DFT results

Si-O cleavage by OH⁻(aq) in a borosilicate glass model (cluster: Si(OH)₃-OB(OH)₃⁻) (3 added explicit waters, c(etchant) = 1 mol/L, along the associative path) was studied in ωB97M-V/SMD//B3LYP-D4 (remark: this method missed its lab check; continuum solvation is poor at so high a charge), where its gas-phase electronic energy term in the Gibbs free energy barrier ΔG‡ at 25 °C equals 50.1 kJ mol⁻¹, its continuum solvation contribution to ΔG‡ at 25 °C equals -3.2 kJ mol⁻¹, its ΔZPE term of the free-energy barrier ΔG‡ at 25 °C equals 3.9 kJ mol⁻¹, its thermal correction to ΔH‡ at 25 °C (ZPE not included) equals -6.0 kJ mol⁻¹ and its −TΔS contribution to ΔG‡ at 25 °C equals 15.1 kJ mol⁻¹.

Within ωB97M-V/SMD//B3LYP-D4, the cleavage of the Si–O bond by HF in water for the Si(OH)₃-OSi(OSiH₃)₃ cluster model of SiO₂ (3 added explicit waters, c(etchant) = 1 mol/L, along the associative path) (remark: this method missed its lab check) is found to have a gas-phase electronic energy term in the Gibbs free energy barrier ΔG‡ at 25 °C of 5.1 kJ mol⁻¹, a continuum solvation contribution to ΔG‡ at 25 °C of -11.3 kJ mol⁻¹, a ΔZPE term of the free-energy barrier ΔG‡ at 25 °C of 10.5 kJ mol⁻¹, a thermal correction to ΔH‡ at 25 °C (ZPE not included) of -2.8 kJ mol⁻¹ and a −TΔS contribution to ΔG‡ at 25 °C of 58.0 kJ mol⁻¹.